DFT results

Formula, Case, Method, Remark, Result
glassy InGaZnO₄, "O atom (bonded to 1 In, 1 Ga and 1 Zn at 1.95 to 2.03 Å), non-defective cell, melt-quench realization 2", r²SCAN, "such values missed their lab check; a learned potential made the glass; the sign means little, as η is near 1", ¹⁷O C_Q -4.81 MHz; quadrupolar asymmetry 0.95
clean monoclinic HfO₂(-111) slab, "In atom (bonded to 3 C, and to O of the surface) of intact adsorbed InMe3, coverage = 0.76/nm2", PBEsol ΔSCF on r²SCAN+rVV10 geometries, "its lab check passed, but had no case like this; its calibration, in a metal, may not carry over", "In 3d5/2 BE (vs. E_vac of the adsorbate-free surface, one-point calibration to experiment) 449.09 eV"